First-principles data

HSE06 hybrid DFT gives Sr$_{4}$CuTi$_{3}$O$_{12}$ [Im$\bar{3}$m, cubic] a maximum absolute local magnetic moment on Cu (atomic-sphere integration) of 1.02 Bohr magnetons. r2SCAN meta-GGA gives GdMn$_{12}$ [Imm2, orthorhombic] an interband imaginary permittivity ε″ at 3 eV of 15 and an interband imaginary permittivity ε″ at 5 eV of 8.4. r2SCAN meta-GGA gives LuSc$_{3}$(BO$_{3}$)$_{4}$ [P$\bar{1}$, triclinic] an E_above_hull of 6 meV/atom, a cohesive energy of 7.05 eV atom⁻¹ and a ρ of 4.38 g/cm³. r2SCAN meta-GGA predicts that LaNiCu [P$\bar{6}$m2, hexagonal] has a distance between the nearest nickel and copper atoms of 2.41 angstrom and a distance between the nearest lanthanum and copper atoms of 3.11 angstrom. r2SCAN meta-GGA gives Nb$_{6}$CrRu$_{5}$ [Cmmm, orthorhombic] an interband imaginary permittivity ε″ at 0.5 eV of 111, an interband imaginary permittivity ε″ at 0.75 eV of 63, an interband imaginary permittivity ε″ at 1 eV of 43, an interband imaginary permittivity ε″ at 1.25 eV of 34, an interband imaginary permittivity ε″ at 1.5 eV of 31 and an interband imaginary permittivity ε″ at 2 eV of 33. r2SCAN+rVV10 gives ThReI [R-3m] a formation energy per atom of -0.73 eV atom⁻¹. r2SCAN meta-GGA predicts that La2Ir2Al3 [C2/m] has an unscreened Drude plasma energy of 3.75 eV, a lowest of the three principal unscreened plasma energies of 2.77 eV, a lowest volume plasmon energy E$_{p}$ of 13.81 eV, a plasmonic quality factor −ε$_{1}$/ε$_{2}$ at 633 nm of 0.09, a percentage of solar radiation absorbed by an opaque slab of 44 % and a visible light transmittance of a 10 nm film of 33 %. r2SCAN meta-GGA predicts that SrEuCd$_{2}$Pb$_{2}$ [P3m1, trigonal] has a DOS at the Fermi level (SOC included) of 0.15 per eV per atom. HSE06 hybrid DFT predicts that La$_{2}$Pu$_{2}$O$_{7}$ [Fd$\bar{3}$m, cubic] has a calculated band gap of 2.96 eV. r2SCAN meta-GGA predicts that ScPtSn [P$\bar{6}$2c, hexagonal] has an interband imaginary permittivity ε″ at 3 eV of 16 and an interband imaginary permittivity ε″ at 5 eV of 9.6. HSE06 hybrid DFT gives CaMgGeCl$_{6}$ [P4$_{2}$nm, tetragonal] a calculated band gap of 4.75 eV. r2SCAN meta-GGA predicts that Ba$_{4}$PdPt$_{3}$ [Pmm2, orthorhombic] has a modulus of rigidity (G) of 17.1 GPa, a Young's modulus E of 45.3 GPa, a Poisson's ratio σ of 0.32, a ρ of 8.65 g/cm³, a modulus of hydrostatic compression of 43.1 GPa and an A$_{U}$ of 0.17.